Simulation summary

crystal & case & method & remark & valence band maximum below the vacuum level [eV] \\
\hline
PtSTe & 2D slab & LDA+SOC & doubtful & 4.9 \\